CaAgBi [Pnma] | r2SCAN with spin-orbit coupling | E_inv (r2SCAN, negative for inverted bands): -0.45 eV